Computed values

[transition-state theory on PBEsol] Bi/Ta(110), single adatom at a close-packed step (remark: the same calculation in r2SCAN+rVV10 missed its lab check on barriers): single-path rate of adatom descent at the step via the hopping mechanism at 25 °C = 0.0013 s⁻¹, single-path rate of adatom descent at the step via the hopping mechanism at 100 °C = 1.4 s⁻¹, single-path rate of adatom descent at the step via the hopping mechanism at 250 °C = 3800 s⁻¹, single-path rate of adatom descent at the step via the hopping mechanism at 400 °C = 310000 s⁻¹
[transition-state theory on r2SCAN+rVV10] a single Co adatom at an A step (with a square microfacet) of Os(0001) (remark: this method missed its lab check on barriers): single-path rate of adatom descent at the step via the hopping mechanism at 25 °C = 1.8e+06 s⁻¹, single-path rate of adatom descent at the step via the hopping mechanism at 100 °C = 3.2e+07 s⁻¹, single-path rate of adatom descent at the step via the hopping mechanism at 250 °C = 8.6e+08 s⁻¹, single-path rate of adatom descent at the step via the hopping mechanism at 400 °C = 5.4e+09 s⁻¹
[transition-state theory on r2SCAN+rVV10 with PBEsol's prefactor] a single Zn adatom at a B step (with a triangular microfacet) of Rh(111) (remark: this method missed its lab check on barriers; the slab's magnetism may be an artefact): single-path rate of adatom descent at the step via the hopping mechanism at 25 °C = 110000 s⁻¹, single-path rate of adatom descent at the step via the hopping mechanism at 100 °C = 3.2e+06 s⁻¹, single-path rate of adatom descent at the step via the hopping mechanism at 250 °C = 1.6e+08 s⁻¹, single-path rate of adatom descent at the step via the hopping mechanism at 400 °C = 1.3e+09 s⁻¹
[transition-state theory on RPBE with r2SCAN+rVV10's prefactor] one Al adatom at the triangular-microfaceted B step of the Re(0001) surface (remark: the same calculation in r2SCAN+rVV10 missed its lab check on barriers): single-path rate of adatom descent at the step via the hopping mechanism at 25 °C = 410000 s⁻¹, single-path rate of adatom descent at the step via the hopping mechanism at 100 °C = 1.1e+07 s⁻¹, single-path rate of adatom descent at the step via the hopping mechanism at 250 °C = 4.3e+08 s⁻¹, single-path rate of adatom descent at the step via the hopping mechanism at 400 °C = 3.3e+09 s⁻¹
[transition-state theory on PBEsol with r2SCAN+rVV10's prefactor] one Pt adatom at the triangular-microfaceted B step of the Ag(111) surface (remark: the same calculation in r2SCAN+rVV10 missed its lab check on barriers; the adatom is metastable, as it's lower once it enters or rearranges the surface): single-path rate of adatom descent at the step via the hopping mechanism at 25 °C = 0.0044 s⁻¹, single-path rate of adatom descent at the step via the hopping mechanism at 100 °C = 3.7 s⁻¹, single-path rate of adatom descent at the step via the hopping mechanism at 250 °C = 8100 s⁻¹, single-path rate of adatom descent at the step via the hopping mechanism at 400 °C = 570000 s⁻¹
[transition-state theory on r2SCAN+rVV10 with PBEsol's prefactor] lone aluminum adatom at an A step on Al(111) whose edge has tungsten in every second site (remark: this method missed its lab check on barriers; the search for paths was incomplete; the adatom is metastable, as it's lower once it enters or rearranges the surface; probably depends on the cell's size; the slab's magnetism may be an artefact; the added element's arrangement is assumed; only a scale, as the barrier is under 3 kT): single-path rate of adatom descent at the step via the hopping mechanism at 25 °C = 3.3e+12 s⁻¹, single-path rate of adatom descent at the step via the hopping mechanism at 100 °C = 3.3e+12 s⁻¹, single-path rate of adatom descent at the step via the hopping mechanism at 250 °C = 3.3e+12 s⁻¹, single-path rate of adatom descent at the step via the hopping mechanism at 400 °C = 3.3e+12 s⁻¹
[transition-state theory on PBEsol with r2SCAN+rVV10's prefactor] single Hf adatom at a type-A step edge (square microfacet) of Ir(111) (remark: the same calculation in r2SCAN+rVV10 missed its lab check on barriers): single-path rate of adatom descent at the step via the hopping mechanism at 25 °C = 0.00015 s⁻¹, single-path rate of adatom descent at the step via the hopping mechanism at 100 °C = 0.26 s⁻¹, single-path rate of adatom descent at the step via the hopping mechanism at 250 °C = 1300 s⁻¹, single-path rate of adatom descent at the step via the hopping mechanism at 400 °C = 150000 s⁻¹
[transition-state theory on PBEsol with r2SCAN+rVV10's prefactor] a single Mn adatom at an A step (with a square microfacet) of Zn(0001) (remark: the same calculation in r2SCAN+rVV10 missed its lab check on barriers; the adatom is metastable, as it's lower once it enters or rearranges the surface): single-path rate of adatom descent at the step via the hopping mechanism at 25 °C = 1.2e+07 s⁻¹, single-path rate of adatom descent at the step via the hopping mechanism at 100 °C = 1.7e+08 s⁻¹, single-path rate of adatom descent at the step via the hopping mechanism at 250 °C = 3.5e+09 s⁻¹, single-path rate of adatom descent at the step via the hopping mechanism at 400 °C = 1.8e+10 s⁻¹
[transition-state theory on RPBE with PBEsol's prefactor] single Co adatom at a type-A step edge (square microfacet) of Pt(111) (remark: the same calculation in r2SCAN+rVV10 missed its lab check on barriers): single-path rate of adatom descent at the step via the hopping mechanism at 25 °C = 900000 s⁻¹, single-path rate of adatom descent at the step via the hopping mechanism at 100 °C = 1.8e+07 s⁻¹, single-path rate of adatom descent at the step via the hopping mechanism at 250 °C = 5.8e+08 s⁻¹, single-path rate of adatom descent at the step via the hopping mechanism at 400 °C = 3.9e+09 s⁻¹
[transition-state theory on PBEsol with r2SCAN+rVV10's prefactor] single Pd adatom at a type-A step edge (square microfacet) of Au(111) (remark: the same calculation in r2SCAN+rVV10 missed its lab check on barriers): single-path rate of adatom descent at the step via the hopping mechanism at 25 °C = 170 s⁻¹, single-path rate of adatom descent at the step via the hopping mechanism at 100 °C = 18000 s⁻¹, single-path rate of adatom descent at the step via the hopping mechanism at 250 °C = 3.8e+06 s⁻¹, single-path rate of adatom descent at the step via the hopping mechanism at 400 °C = 7.4e+07 s⁻¹
[transition-state theory on r2SCAN+rVV10 with PBEsol's prefactor] single Bi adatom at a type-A step edge (square microfacet) of Pd(111) (remark: this method missed its lab check on barriers; the slab's magnetism may be an artefact): single-path rate of adatom descent at the step via the hopping mechanism at 25 °C = 0.020 s⁻¹, single-path rate of adatom descent at the step via the hopping mechanism at 100 °C = 12 s⁻¹, single-path rate of adatom descent at the step via the hopping mechanism at 250 °C = 18000 s⁻¹, single-path rate of adatom descent at the step via the hopping mechanism at 400 °C = 1e+06 s⁻¹
[transition-state theory on PBEsol with r2SCAN+rVV10's prefactor] In/Mo(110), single adatom at a close-packed step (remark: the same calculation in r2SCAN+rVV10 missed its lab check on barriers): single-path rate of adatom descent at the step via the hopping mechanism at 25 °C = 140 s⁻¹, single-path rate of adatom descent at the step via the hopping mechanism at 100 °C = 16000 s⁻¹, single-path rate of adatom descent at the step via the hopping mechanism at 250 °C = 3.5e+06 s⁻¹, single-path rate of adatom descent at the step via the hopping mechanism at 400 °C = 7.1e+07 s⁻¹
[transition-state theory on PBEsol] single Al adatom at a type-A step edge (square microfacet) of Zr(0001) (remark: the same calculation in r2SCAN+rVV10 missed its lab check on barriers): single-path rate of adatom descent at the step via the hopping mechanism at 25 °C = 1.5e-07 s⁻¹, single-path rate of adatom descent at the step via the hopping mechanism at 100 °C = 0.0013 s⁻¹, single-path rate of adatom descent at the step via the hopping mechanism at 250 °C = 39 s⁻¹, single-path rate of adatom descent at the step via the hopping mechanism at 400 °C = 12000 s⁻¹
[transition-state theory on r2SCAN+rVV10 with RPBE's prefactor] Ti/Ni(100), single adatom at a close-packed step (remark: this method missed its lab check on barriers): single-path rate of adatom descent at the step via the hopping mechanism at 25 °C = 4e-09 s⁻¹, single-path rate of adatom descent at the step via the hopping mechanism at 100 °C = 6.1e-05 s⁻¹, single-path rate of adatom descent at the step via the hopping mechanism at 250 °C = 3.7 s⁻¹, single-path rate of adatom descent at the step via the hopping mechanism at 400 °C = 1600 s⁻¹
[transition-state theory on PBEsol] single In adatom at a type-A step edge (square microfacet) of Hf(0001) (remark: the same calculation in r2SCAN+rVV10 missed its lab check on barriers): single-path rate of adatom descent at the step via the hopping mechanism at 25 °C = 0.065 s⁻¹, single-path rate of adatom descent at the step via the hopping mechanism at 100 °C = 33 s⁻¹, single-path rate of adatom descent at the step via the hopping mechanism at 250 °C = 40000 s⁻¹, single-path rate of adatom descent at the step via the hopping mechanism at 400 °C = 2e+06 s⁻¹